hexagonal TlTaSe2 in P63/mmc, #194
functional: r2SCAN
net moment: 0.00 μB per atom

hexagonal Lu3Si3B2H in P-62m, #189
functional: r2SCAN
net moment: 0.00 μB per atom

K6CdTe4 in P63mc
functional: r2SCAN
net moment: 0.00 μB per atom

Li2HPO4 in Pnma
functional: r2SCAN
net moment: 0.00 μB per atom

monoclinic CuScTe2 in P2/m, #10
functional: HSE06+D3
net moment: 0.00 μB per atom

monoclinic AgAuS in C2/m, #12
functional: r2SCAN
net moment: 0.00 μB per atom

rhombohedral BiScF6 in R-3, #148
functional: r2SCAN
net moment: 0.00 μB per atom

ferroelectric lithium niobate
functional: vdW-DF-cx
net moment: 0.00 μB per atom

Zn4Ge3Mo3O16 in Pmn21
functional: r2SCANh
net moment: 0.00 μB per atom

rhombohedral Sb2SeCl in R-3m, #166
functional: r2SCAN+rVV10
net moment: 0.00 μB per atom

monoclinic TlDyP2Se6 in P21, #4
functional: r2SCAN+rVV10
remark: 4f moments left out
net moment: 0.00 μB per atom

hexagonal Sr2Mg2AuP3 in P63/mmc, #194
functional: r2SCAN
net moment: 0.00 μB per atom